Simulation summary

| compound | symmetry | system | method | remark | E_rel (reference: Cm ordering, 42% unlike pairs) [meV per atom] |
|---|---|---|---|---|---|
| SnSi3Ge4 | Cc | - | GGA-PBE | - | -4.873 |
| In4AsP3 | Cm | Cm order with 46% unlike pairs | GGA-PBE | - | -0.864 |
| monoclinic Zn4SSe3 | Cm | Cm order with 46% unlike pairs | GGA-PBEsol | doubtful: it relaxed to a cell whose proportions differ from the given one's by over 8% | -0.721 |
| Nb3AsP2 | Cm | Cm order with 50% unlike pairs | GGA-PBEsol | - | -0.736 |
| monoclinic GaIn3N4 | Cm | Cm order with 46% unlike pairs | SCAN | doubtful: it includes the strain energy of another functional's geometry | -13.60 |
| monoclinic AlIn3As4 | Pm | - | GGA-PBE | - | 5.119 |
| monoclinic Al3GaAs4 | Cm | Cm order with 46% unlike pairs | GFN1-xTB (tight binding) | - | -1.146 |
| monoclinic AlIn3Sb4 | Cm | Cm order with 38% unlike pairs | PET-OMAD-S (machine-learned potential) | - | -0.061 |
| monoclinic Al3ScN4 | Pm | - | GGA-PBEsol | doubtful: it includes the strain energy of another functional's geometry | -13.88 |